We ran r2SCAN+rVV10 on AsH3 adsorbed on SiOCH model surface of methylated a-SiO2 (2.8 Si-CH3/nm², 1.4 OH/nm²) (cell footprint 1.45 nm²) (remark: one patch of a glass that a learned potential made; the slab may have a lower form) and found that its supercell dipole moment change due to adsorption, positive when the positive end points to the vacuum is -0.04 e Å, its ΔZPE for adsorption is 0.04 eV and its adsorption entropy ΔS_ads at 250 °C and 1 bar, harmonic approximation is -117 J/(mol K).